First-principles data

mBEEF predicts that andalusite (Al<sub>2</sub>SiO<sub>5</sub>) (at 16 GPa) has an energy at which optical absorption first reaches 10 per micrometre of 8.783 eV, a R at 589 nm of 5.461 %, a RI at 589 nm of 1.610, an imaginary part of the refractive index at 589 nm of 0.000, a RI at 193 nm of 1.756 and an imaginary part of the refractive index at 193 nm of 0.008. Measurements on Al2SiO5 (andalusite, Pnnm) at ambient pressure find a refractive index of 1.638 (at 589 nm, mean over optical directions).